Computed values

## the gas-phase dissociative ionization e⁻ + PbOCl → PbO⁺ + Cl + 2 e⁻
B2GP-PLYP-D3(BJ)//ωB97X-D3(BJ) results
remark: not checked against measurements
thermodynamic threshold (T = 0 K): 11.00 eV

## the gas-phase dissociative electron attachment e⁻ + CoI(CO)3 → Co(CO)3⁻ + I
ωB97M-V//ωB97X-D3(BJ) results
remark: not checked against measurements; the double hybrid and the other functionals disagree; a ground state's spin is unsure
thermodynamic threshold (T = 0 K): 1.18 eV

## the gas-phase dissociative electron attachment e⁻ + C2HF5 → C2F5 + H⁻, parent molecule: pentafluoroethane
CCSD(T)//ωB97X-D3(BJ) results
remark: not checked against measurements
thermodynamic threshold (T = 0 K): 3.69 eV

## gas-phase dissociative ionization e⁻ + Sn(OH)(dmap) → Sn(OH) + dmap⁺ (rearranged) + 2 e⁻, dmap: 1-dimethylamino-2-propoxo
ωB97M-V//ωB97X-D3(BJ) results
remark: not checked against measurements
thermodynamic threshold (T = 0 K): 8.95 eV

## ionizing electron–SiCl(OH)₂ collision in the gas phase that yields the SiCl(OH) cation, a neutral OH fragment and 2 free electrons
r²SCAN-D4//ωB97X-D3(BJ) results
remark: not checked against measurements
thermodynamic threshold (T = 0 K): 12.77 eV

## the gas-phase dissociative ionization e⁻ + InCl(NMe3) → In(NMe3)⁺ + Cl + 2 e⁻
B2GP-PLYP-D3(BJ)//ωB97X-D3(BJ) results
remark: not checked against measurements
thermodynamic threshold (T = 0 K): 9.24 eV

## gas-phase dissociative ionization e⁻ + SnEt → Sn⁺ + C2H5 + 2 e⁻
PBE0-D3(BJ)//ωB97X-D3(BJ) results
remark: not checked against measurements
thermodynamic threshold (T = 0 K): 9.15 eV

## gas-phase dissociative electron attachment e⁻ + AlMe(OMe)2 → Al(OMe)2⁻ + CH3
CCSD(T)//ωB97X-D3(BJ) results
remark: not checked against measurements
thermodynamic threshold (T = 0 K): 2.08 eV

## ionizing electron–Te(CF₃)₂ collision in the gas phase that yields the Te(CF₃) cation, a neutral CF₃ fragment and 2 free electrons
ωB97M-V//ωB97X-D3(BJ) results
remark: not checked against measurements
thermodynamic threshold (T = 0 K): 11.46 eV

## electron-induced cleavage of a free Co(CO)(NO)(PH₃) molecule into neutral Co(CO)(PH₃), the NO⁺ fragment ion and 2 outgoing electrons
CCSD(T)//ωB97X-D3(BJ) results
remark: not checked against measurements; some of this molecule's thresholds have a large triples correction
thermodynamic threshold (T = 0 K): 11.05 eV

## gas-phase dissociative ionization e⁻ + PhCHO → Ph⁺ + HCO + 2 e⁻, parent molecule: benzaldehyde
CCSD(T)//ωB97X-D3(BJ) results
thermodynamic threshold (T = 0 K): 12.45 eV

## gas-phase electron–GeClBr collision process yielding the GeBr⁺ fragment ion, a neutral Cl atom and 2 free electrons
B2GP-PLYP-D3(BJ)//ωB97X-D3(BJ) results
remark: not checked against measurements
thermodynamic threshold (T = 0 K): 11.25 eV

## gas-phase reaction e + WO₂F → WOF + O⁺ + 2e
CCSD(T)//ωB97X-D3(BJ) results
remark: not checked against measurements; a large triples correction
thermodynamic threshold (T = 0 K): 20.63 eV

## gas-phase ion-pair formation e⁻ + HfCl2(OMe) → HfCl2⁻ + OCH3⁺ (rearranged) + e⁻
CCSD(T)//ωB97X-D3(BJ) results
remark: not checked against measurements
thermodynamic threshold (T = 0 K): 11.07 eV

## gas-phase ion-pair formation e⁻ + BCl(OMe) → B(OMe)⁺ + Cl⁻ + e⁻
r²SCAN-D4//ωB97X-D3(BJ) results
remark: not checked against measurements
thermodynamic threshold (T = 0 K): 8.64 eV

## gas-phase ion-pair formation e⁻ + GaMe2(nBu) → GaMe2⁺ + nBu⁻ + e⁻
B2GP-PLYP-D3(BJ)//ωB97X-D3(BJ) results
remark: not checked against measurements
thermodynamic threshold (T = 0 K): 9.03 eV

## gas-phase ion-pair formation e⁻ + InBr3(NHMe2) → InBr2(NHMe2)⁺ + Br⁻ + e⁻
PBE0-D3(BJ)//ωB97X-D3(BJ) results
remark: not checked against measurements
thermodynamic threshold (T = 0 K): 6.83 eV

## gas-phase electron–GeF(OH)₂ collision process yielding the Ge(OH)₂⁺ fragment ion, a neutral F atom and 2 free electrons
PBE0-D3(BJ)//ωB97X-D3(BJ) results
remark: not checked against measurements
thermodynamic threshold (T = 0 K): 12.69 eV

## gas-phase ion-pair formation e⁻ + Cu(hfac)(vtms) → Cu(vtms)⁺ (rearranged) + hfac⁻ + e⁻, hfac: hexafluoroacetylacetonato, vtms: vinyltrimethylsilane
PBE0-D3(BJ)//ωB97X-D3(BJ) results
remark: not checked against measurements
thermodynamic threshold (T = 0 K): 6.53 eV

## ionizing electron–SiF(OH)₃ collision in the gas phase that yields the SiF(OH)₂ cation, a neutral OH fragment and 2 free electrons
PBE0-D3(BJ)//ωB97X-D3(BJ) results
remark: not checked against measurements
thermodynamic threshold (T = 0 K): 13.18 eV

## gas-phase dissociative electron attachment e⁻ + GaMe2(NH3) → GaMe(NH3) + CH3⁻
PBE0-D3(BJ)//ωB97X-D3(BJ) results
remark: not checked against measurements
thermodynamic threshold (T = 0 K): 1.75 eV

## electron-induced dipolar dissociation of gaseous SbF₂Br into F⁻ and SbFBr⁺
ωB97M-V//ωB97X-D3(BJ) results
remark: not checked against measurements
thermodynamic threshold (T = 0 K): 9.73 eV

## gas-phase dissociative ionization e⁻ + HfCl3(acac) → HfCl2(acac) + Cl⁺ + 2 e⁻, acac: acetylacetonato
ωB97M-V//ωB97X-D3(BJ) results
remark: not checked against measurements
thermodynamic threshold (T = 0 K): 17.40 eV

## the gas-phase dissociative electron attachment e⁻ + OsOF → OsF + O⁻
r²SCAN-D4//ωB97X-D3(BJ) results
remark: not checked against measurements; includes a large, rough spin-orbit shift
thermodynamic threshold (T = 0 K): 4.46 eV

## electron-induced cleavage of a free FeF₂(CO) molecule into neutral FeF₂, the CO⁺ fragment ion and 2 outgoing electrons
r²SCAN-D4//ωB97X-D3(BJ) results
remark: not checked against measurements
thermodynamic threshold (T = 0 K): 14.45 eV

## the gas-phase dissociative ionization e⁻ + IrCl2Br2 → IrClBr2⁺ + Cl + 2 e⁻
B2GP-PLYP-D3(BJ)//ωB97X-D3(BJ) results
remark: not checked against measurements; a ground state's spin is unsure
thermodynamic threshold (T = 0 K): 11.43 eV

## the gas-phase dissociative ionization e⁻ + SnCl3(NCO) → SnCl2(NCO) + Cl⁺ + 2 e⁻
PBE0-D3(BJ)//ωB97X-D3(BJ) results
remark: not checked against measurements
thermodynamic threshold (T = 0 K): 16.48 eV

## gas-phase dissociative ionization e⁻ + Si(OH)3(OMe) → Si(OH)2(OMe) + OH⁺ + 2 e⁻
B2GP-PLYP-D3(BJ)//ωB97X-D3(BJ) results
remark: not checked against measurements
thermodynamic threshold (T = 0 K): 18.75 eV

## gas-phase dissociative ionization e⁻ + SiMe3(SMe) → SiMe2(SMe) + CH3⁺ + 2 e⁻
ωB97M-V//ωB97X-D3(BJ) results
remark: not checked against measurements
thermodynamic threshold (T = 0 K): 13.67 eV

## electron-induced dipolar dissociation of gaseous MoHCl₃ into Cl⁻ and MoHCl₂⁺
PBE0-D3(BJ)//ωB97X-D3(BJ) results
remark: not checked against measurements
thermodynamic threshold (T = 0 K): 9.14 eV

## GeH₃⁻ formation from gaseous GeH₃(SiH₃) by electron-induced dipolar dissociation with loss of SiH₃⁺
CCSD(T)//ωB97X-D3(BJ) results
remark: not checked against measurements
thermodynamic threshold (T = 0 K): 9.59 eV

## OsO₂⁻ formation by electron attachment to gas-phase OsO₃ with loss of a neutral oxygen atom
B2GP-PLYP-D3(BJ)//ωB97X-D3(BJ) results
remark: not checked against measurements
thermodynamic threshold (T = 0 K): 3.58 eV